{"formula": "Ca5Au2", "sg": "C2/c", "xc": "DFT-r2SCAN", "formation energy from the elements [eV/atom]": -0.57}
{"formula": "YRh2Zn3", "sg": "P6/mmm", "xc": "DFT-r2SCAN", "mean atomic volume [Å³ per atom]": 16.5}